r2SCANh gives VAgF$_6$ [#12] a net magnetic moment of 0.00 μB per atom.

r²SCAN gives silver hexafluorotantalate [#132] a net magnetic moment of 0.00 μB per atom.

r²SCAN predicts that KBa2SrRu2O9 [P63/mmc] has a net magnetic moment of 0.00 μB per atom.

r²SCAN predicts that Ag$_2$NiLa$_2$ [#139] has a net magnetic moment of 0.00 μB per atom.